DFT results

Q: What does r2SCAN meta-GGA give for Sr2PbO4 (space group Pbam)?
A: The highest LO frequency of the IR-active modes is 557 cm⁻¹.

Q: What does r2SCAN and r2SCAN+rVV10 give for Cu2MgSSiTe3 (space group Cm)?
A: The highest LO frequency of the IR-active modes is 452 cm⁻¹.

Task: estimate the r2SCAN meta-GGA result for CuLiO2 (space group C2/m).
Answer: highest LO frequency of the IR-active modes 727 cm⁻¹

Task: estimate the r2SCAN meta-GGA result for BeCd4S5 (space group I-4).
Answer: highest LO frequency of the IR-active modes 507 cm⁻¹